Simulation summary

Compound, Symmetry, Theory, Result
Li2Zn3Al, R-3m, PET-MAD-S 1.6 (machine-learned potential), c44 34.07 GPa; Poisson's ratio (Voigt–Reuss–Hill average) 0.236; longitudinal acoustic velocity (polycrystalline average) 5.048 km/s; transverse elastic wave velocity in the polycrystal 2.966 km/s; elastic Debye temperature θ_D 390.3 K
VTiN, P3m1, MACE-MPA-0 (machine-learned potential), c44 51.26 GPa; Poisson's ratio (Voigt–Reuss–Hill average) 0.322; longitudinal acoustic velocity (polycrystalline average) 7.042 km/s; transverse elastic wave velocity in the polycrystal 3.606 km/s; elastic Debye temperature θ_D 533.9 K
AgRb5O2Te, P4/mmm, PBEsol, c44 6.41 GPa; highest Gamma-point phonon wavenumber of the calculated cell 526.2 cm⁻¹; Poisson's ratio (Voigt–Reuss–Hill average) 0.308; longitudinal acoustic velocity (polycrystalline average) 2.983 km/s; transverse elastic wave velocity in the polycrystal 1.571 km/s; elastic Debye temperature θ_D 162.8 K
TlLiO, R-3m, MACE-MPA-0+D3(BJ) (machine-learned potential), c44 6.59 GPa; Poisson's ratio (Voigt–Reuss–Hill average) 0.306
AgSbF4, P4/mmm, SevenNet-l3i5 (machine-learned potential), c44 7.89 GPa; Poisson's ratio (Voigt–Reuss–Hill average) 0.376; longitudinal acoustic velocity (polycrystalline average) 4.039 km/s; transverse elastic wave velocity in the polycrystal 1.803 km/s; elastic Debye temperature θ_D 244.4 K
Al2GaInSb4, I-4, PET-OMat-S (machine-learned potential), c44 32.39 GPa; Poisson's ratio (Voigt–Reuss–Hill average) 0.267; empirical Vickers hardness estimate 3.795 GPa; longitudinal acoustic velocity (polycrystalline average) 4.077 km/s; transverse elastic wave velocity in the polycrystal 2.298 km/s; elastic Debye temperature θ_D 240.6 K
Zn4Mg2S5Te, P3, PET-MAD-S 1.6 (machine-learned potential), c44 22.09 GPa; Poisson's ratio (Voigt–Reuss–Hill average) 0.322; longitudinal acoustic velocity (polycrystalline average) 5.082 km/s; transverse elastic wave velocity in the polycrystal 2.606 km/s; elastic Debye temperature θ_D 310.3 K
Bi3Sb2S, P-3m1, PET-MAD-S 1.6 (machine-learned potential), c44 33.97 GPa; Poisson's ratio (Voigt–Reuss–Hill average) 0.323; longitudinal acoustic velocity (polycrystalline average) 3.355 km/s; transverse elastic wave velocity in the polycrystal 1.714 km/s; elastic Debye temperature θ_D 184.7 K
Co2FeSn, P4/mmm, PET-OMat-S (machine-learned potential), c44 96.61 GPa; Poisson's ratio (Voigt–Reuss–Hill average) 0.343; longitudinal acoustic velocity (polycrystalline average) 4.913 km/s; transverse elastic wave velocity in the polycrystal 2.401 km/s; elastic Debye temperature θ_D 337.3 K
MgCa2Se3, P-3m1, PET-OMAD-S (machine-learned potential), c44 38.27 GPa; Poisson's ratio (Voigt–Reuss–Hill average) 0.240; longitudinal acoustic velocity (polycrystalline average) 4.938 km/s; transverse elastic wave velocity in the polycrystal 2.887 km/s; elastic Debye temperature θ_D 332.9 K
CaCu2Sn, P4/mmm, PET-OMat-S (machine-learned potential), c44 27.36 GPa; Poisson's ratio (Voigt–Reuss–Hill average) 0.299; longitudinal acoustic velocity (polycrystalline average) 3.917 km/s; transverse elastic wave velocity in the polycrystal 2.097 km/s; elastic Debye temperature θ_D 259.1 K
AlGa2B2N5, R3m, PET-OMAD-S (machine-learned potential), c44 104.6 GPa; Poisson's ratio (Voigt–Reuss–Hill average) 0.296; empirical Vickers hardness estimate 16.48 GPa; longitudinal acoustic velocity (polycrystalline average) 8.881 km/s; transverse elastic wave velocity in the polycrystal 4.780 km/s; elastic Debye temperature θ_D 764.6 K
Lu2SiSe, P4/mmm, PET-OMat-S (machine-learned potential), c44 34.71 GPa; Poisson's ratio (Voigt–Reuss–Hill average) 0.289; longitudinal acoustic velocity (polycrystalline average) 3.882 km/s; transverse elastic wave velocity in the polycrystal 2.114 km/s; elastic Debye temperature θ_D 247.3 K
Pt2IrTi, P4/mmm, PET-OMat-S (machine-learned potential), c44 180.8 GPa; Poisson's ratio (Voigt–Reuss–Hill average) 0.266; longitudinal acoustic velocity (polycrystalline average) 5.011 km/s; transverse elastic wave velocity in the polycrystal 2.832 km/s; elastic Debye temperature θ_D 380.2 K
PdYAs, P6_3mc, MACE-MPA-0 (machine-learned potential), c44 44.35 GPa; Poisson's ratio (Voigt–Reuss–Hill average) 0.330; longitudinal acoustic velocity (polycrystalline average) 4.603 km/s; transverse elastic wave velocity in the polycrystal 2.320 km/s; elastic Debye temperature θ_D 284.7 K
Ba3CaMg2, P4/mmm, PET-OMAD-S (machine-learned potential), c44 14.17 GPa; Poisson's ratio (Voigt–Reuss–Hill average) 0.246; longitudinal acoustic velocity (polycrystalline average) 2.813 km/s; transverse elastic wave velocity in the polycrystal 1.633 km/s; elastic Debye temperature θ_D 154.5 K